Simulation summary

Task: estimate the r²SCAN+rVV10 result for the reaction O-H* + Sn(iPr)(NMe2)3 → O-Sn(iPr)(NMe2)2* + HNMe2 (first ligand exchange) on α-cristobalite SiO2(101) with 4.9 single silanols per nm² (1.63 nm² cell) (remark: this method missed its lab check on barriers; no saddle was found; other bonds change too; the barrier from the intact adsorbed state is unknown).
Answer: effective activation barrier E_eff (maximum height of any state above any preceding state, desorption included) 0.65 eV